According to HSE06-D3(BJ)//r2SCAN+rVV10, Mo(CO)6 adsorbed on a full inhibitor layer of 1,2,4-triazole (bound by triazole + OH* → C2H2N3* + H2O; 2.7 per nm²) on a-Al2O3 (7.2 OH/nm²) (1.11 nm² surface unit cell) (remark: not checked against measurements; one patch of a glass that a learned potential made; the slab has a lower form) has an adsorption energy for molecular (undissociated) adsorption, negative if favorable of -0.85 eV.

According to r2SCAN+rVV10, 1,2-ethanedithiol adsorbed on bare Ru(0001) (1.01 nm² cell) has an adsorption energy for molecular (undissociated) adsorption, negative if favorable of -2.97 eV.

At the ωB97M-V//r2SCAN+rVV10 level, (1,3-cyclohexadiene)(p-cymene)ruthenium adsorbed on amorphous Si3N4 with 4.3 NH2 and 4.3 NH per nm² (1.16 nm² cell) (remark: not checked against measurements; one patch of a glass that a learned potential made; the slab has a lower form) shows an adsorption energy for molecular (undissociated) adsorption, negative if favorable of -1.18 eV.

According to optB88-vdW//r2SCAN+rVV10, (ethylcyclopentadienyl)(pyrrolyl)ruthenium adsorbed on a full inhibitor layer of bis(dimethylamino)dimethylsilane (bound by SiMe2(NMe2)2 + H* → SiC4H12N* + C2H7N; 2.1 per nm²) on a-SiO2 (4.1 OH/nm²) (1.45 nm² surface unit cell) (remark: not checked against measurements; one patch of a glass that a learned potential made; the slab has a lower form) has an adsorption energy for molecular (undissociated) adsorption, negative if favorable of -0.96 eV.

At the rev-vdW-DF2//r2SCAN+rVV10 level, ethanol adsorbed on clean (100) surface of TiN (1.16 nm² surface unit cell) (remark: not checked against measurements) shows an adsorption energy for molecular (undissociated) adsorption, negative if favorable of -0.77 eV.

At the HSE06-D3(BJ)//r2SCAN+rVV10 level, MoCl5 adsorbed on a full inhibitor layer of 3-hexyne (bound by hexyne + H* → C6H11*; 2.5 per nm²), less one molecule per cell, on a-HfO2 (6.7 OH/nm²) (1.19 nm² surface unit cell) (remark: not checked against measurements; one patch of a glass that a learned potential made) shows an adsorption energy for molecular (undissociated) adsorption, negative if favorable of -2.17 eV.

At the rev-vdW-DF2//r2SCAN+rVV10 level, HfCl4 adsorbed on a full inhibitor layer of methanesulfonic acid (bound by MeSO3H → CH3SO3* + ½ H2; 5.4 per nm²) on clean (111) surface of copper (1.48 nm² surface unit cell) (remark: not checked against measurements; the reference layer relaxed to a lower form) shows an adsorption energy for molecular (undissociated) adsorption, negative if favorable of -0.91 eV.

At the optB88-vdW//r2SCAN+rVV10 level, W(CO)6 adsorbed on clean (110) surface of tungsten (1.13 nm² surface unit cell) (remark: not checked against measurements; the adsorbed molecule has a nearly broken bond) shows an adsorption energy for molecular (undissociated) adsorption, negative if favorable of -4.42 eV.

According to rev-vdW-DF2//r2SCAN+rVV10, H2 adsorbed on a full inhibitor layer of aniline (bound by aniline + OH* → C6H6N* + H2O; 3.9 per nm²) on a-Ta2O5 (4.7 OH/nm²) (1.27 nm² surface unit cell) (remark: r2SCAN+rVV10 missed its lab check on layers' densities and losses; one patch of a glass that a learned potential made; the slab has a lower form) has an adsorption energy for molecular (undissociated) adsorption, negative if favorable of -0.04 eV.

At the optB88-vdW//r2SCAN+rVV10 level, MoO2Cl2 adsorbed on a full inhibitor layer of diethyl sulfide (bound by Et2S → C2H5S* + C2H5*; 2.6 per nm²), less one molecule per cell, on clean (110) surface of molybdenum (1.54 nm² surface unit cell) (remark: not checked against measurements; the reference layer relaxed to a lower form) shows an adsorption energy for molecular (undissociated) adsorption, negative if favorable of -4.13 eV.

At the r2SCAN+rVV10 level, MoOCl4 adsorbed on 4H-SiC(0001) surface with each outermost Si atom capped by a single H (0.98 nm² surface unit cell) (remark: not checked against measurements; an electron probably moves on adsorption; on the hexagonally stacked one of this polytype's two terraces) shows an adsorption energy for molecular (undissociated) adsorption, negative if favorable of -0.40 eV.

According to ωB97M-V//r2SCAN+rVV10, AsH3 adsorbed on H-passivated Si(110) with a single H bonded to every outermost Si atom (1.25 nm² surface unit cell) (remark: not checked against measurements) has an adsorption energy for molecular (undissociated) adsorption, negative if favorable of -0.19 eV.

According to optB88-vdW//r2SCAN+rVV10, bis(ethylcyclopentadienyl)ruthenium adsorbed on a full inhibitor layer of acetic acid (bound by AcOH + OH* → C2H3O2* + H2O; 4.1 per nm²) on a-TiO2 (4.1 OH/nm²) (1.46 nm² surface unit cell) (remark: not checked against measurements; one patch of a glass that a learned potential made) has an adsorption energy for molecular (undissociated) adsorption, negative if favorable of -1.27 eV.

At the optB88-vdW//r2SCAN+rVV10 level, MoO2Cl2 adsorbed on a full inhibitor layer of acetic acid (bound by AcOH → C2H3O2* + ½ H2; 6.8 per nm²), less one molecule per cell, on clean (0001) surface of cobalt (1.47 nm² surface unit cell) (remark: not checked against measurements; the inhibitors move aside, over an unknown barrier) shows an adsorption energy for molecular (undissociated) adsorption, negative if favorable of -1.38 eV.

According to optB88-vdW//r2SCAN+rVV10, H2 adsorbed on a full inhibitor layer of (dimethylamino)trimethylsilane (bound by SiMe3(NMe2) → SiC5H14N* + ½ H2; 1.8 per nm²) on clean (111) surface of platinum (1.67 nm² surface unit cell) (remark: r2SCAN+rVV10 missed its lab check on layers' densities and losses) has an adsorption energy for molecular (undissociated) adsorption, negative if favorable of -0.07 eV.